First-principles data

DFT (PBE) predicts that monoclinic Ga₃Al₃NP₅ (space group Cm) (+3% axial strain along [010] at fixed cross-section) has a mean distance to the nearest neighbour of 2.250 Å, a shortest distance from Ga to its first shell of neighbours of 2.037 Å and a longest distance from Ga to its first shell of neighbours of 2.434 Å.
rev-vdW-DF2 predicts that Sn3Ge5Se7Te (space group Pm) (+1.8% shear strain between [100] and [010]) has a mean distance to the nearest neighbour of 2.648 Å, a shortest distance from Se to its first shell of neighbours of 2.555 Å and a longest distance from Se to its first shell of neighbours of 2.824 Å.
PBE+D3(BJ) gives orthorhombic ordered Sb₂Se₁.₅Te₁.₅ (space group Pmn2₁) ((010) biaxial strain, ε∥ = +1%, ε⊥ = 0) a mean distance to the nearest neighbour of 2.787 Å, a shortest distance from Sb to its first shell of neighbours of 2.635 Å and a longest distance from Sb to its first shell of neighbours of 3.557 Å.
r2SCAN meta-GGA gives monoclinic K₂SnGeCl₆ (space group Pm) ((100) biaxial strain, ε∥ = +1.5%, ε⊥ = 0) a mean distance to the nearest neighbour of 2.592 Å, a shortest distance from Cl to its first shell of neighbours of 2.325 Å and a longest distance from Cl to its first shell of neighbours of 2.558 Å.